GGA-PBEsol predicts that SrMg5Se6 [C2/m] has a hole mass (harmonic mean over directions) of 0.410 m_e.

r²SCAN predicts that the (101) surface of Ti5Fe4Ga [P4/mmm] (8.6 Å film) has a surface energy of 2.76 J/m2.

GGA-PBEsol gives a neutral Se self-interstitial (Se_i) in MnCuNaSe2 [Cm, monoclinic] (30-atom cell, from the pure elements) a defect formation energy of 1.78 eV.

rVV10 predicts that a neutral Te vacancy defect (VTe) (6-fold site) in NbTe5 [Cmcm, orthorhombic] (36-atom cell) has a density of states within about 0.4 eV of the Fermi level of 0.527 states/eV per atom.